DFT results

tetragonal MgMoRh₂ in P4/mmm, tetragonal, neutral Mg-on-Mo antisite (Mg_Mo), 32 atoms per supercell
functional: r2SCAN meta-GGA
mean outward shift of the defect site's first shell of neighbours: 0.021 Å
largest shift of a host atom: 0.102 Å

hexagonal Ta₄NbVN₆ in P6̄, hexagonal, neutral missing N atom (Va_N), 36 atoms per supercell
functional: r2SCAN meta-GGA
mean outward shift of the defect site's first shell of neighbours: -0.003 Å
largest shift of a host atom: 0.087 Å

rhombohedral RhCo₃Sb₁₂ in R3̄, rhombohedral, neutral Sb-on-Co antisite (Sb_Co), 32 atoms per supercell
functional: r2SCAN meta-GGA
mean outward shift of the defect site's first shell of neighbours: 0.311 Å
largest shift of a host atom: 0.351 Å

orthorhombic Cu₅Zn₆ in Immm, orthorhombic, neutral missing Zn atom (V_Zn) (11-fold site), 33 atoms per supercell
functional: DFT (PBEsol)
mean outward shift of the defect site's first shell of neighbours: -0.074 Å
largest shift of a host atom: 0.235 Å

MgLaSn6 in P4/mmm, neutral La vacancy, 32-atom cell
functional: r2SCAN meta-GGA
mean outward shift of the defect site's first shell of neighbours: -0.121 Å
largest shift of a host atom: 0.146 Å

monoclinic In₄GaPAs₄ in Cm, monoclinic, neutral missing In atom (V_In) (site 3 of 4), 30 atoms per supercell
functional: r2SCAN meta-GGA
mean outward shift of the defect site's first shell of neighbours: -0.231 Å
largest shift of a host atom: 0.380 Å

Cd2Zn3SSe4 in R3m, neutral Zn vacancy (site 1 of 3), 30-atom cell
functional: r2SCAN meta-GGA
mean outward shift of the defect site's first shell of neighbours: -0.074 Å
largest shift of a host atom: 0.273 Å

monoclinic Ti₄CoPt₃Si₄ in Pm, monoclinic, neutral Ti-on-Pt antisite (Ti_Pt) (site 3 of 3), 24 atoms per supercell
functional: r2SCAN meta-GGA
mean outward shift of the defect site's first shell of neighbours: -0.007 Å
largest shift of a host atom: 0.122 Å

monoclinic B₆P₅As in Cm, monoclinic, neutral missing P atom (V_P) (site 1 of 5), 24 atoms per supercell
functional: r2SCAN meta-GGA
remark: doubtful: the cell, or its vacuum, may be too small for this result
mean outward shift of the defect site's first shell of neighbours: 0.591 Å
largest shift of a host atom: 0.762 Å

NbVMo8Si6 in C2, neutral Si vacancy (next to 8 Mo, 1 Nb and 1 V), 32-atom cell
functional: r2SCAN meta-GGA
mean outward shift of the defect site's first shell of neighbours: -0.040 Å
largest shift of a host atom: 0.156 Å

rhombohedral FrRb₂Ag₃Sb₂ in R3̄m, rhombohedral, neutral Sb-on-Ag antisite (Sb_Ag), 32 atoms per supercell
functional: r2SCAN meta-GGA
mean outward shift of the defect site's first shell of neighbours: 0.404 Å
largest shift of a host atom: 0.405 Å

trigonal Zr₂Pd₄ZnAl in P3̄m1, trigonal, neutral missing Al atom (V_Al), 72 atoms per supercell
functional: r2SCAN meta-GGA
mean outward shift of the defect site's first shell of neighbours: -0.037 Å
largest shift of a host atom: 0.074 Å